Computed values

Ba4CuO4 (space group Cm); r2SCAN; crystallographic density D$_{x}$: 5.80 g/cm3; energy above the lowest-energy combination of other phases: 157 meV per atom; atomisation energy per atom: 4.90 eV/atom
MgAl$_{2}$SiO$_{6}$ (space group P2$_{1}$/c); r2SCAN; crystallographic density D$_{x}$: 3.48 g/cm3; energy above the lowest-energy combination of other phases: 25 meV per atom; atomisation energy per atom: 6.22 eV/atom